## hydrophilite (CaCl₂), sulfur at the chlorine position, 12.5% S doping
HSE06@PBE results
calculated widest gap in the density of states around EF: 3.616 eV
calculated energy gap between occupied and unoccupied states: 2.177 eV
total magnetic moment per cell: 1 μB
highest spin magnetic moment among all atomic sites: 0.439 μB
observed: undoped CaCl2 (Pnnm): band gap = 10.5 eV (single crystal, XPS and quantum yield)

## CoPdNi (space group P3m1)
EAM (force field) results
remark: without LO-TO splitting
highest phonon wavenumber at q = 0 (without LO–TO splitting): 263 cm⁻¹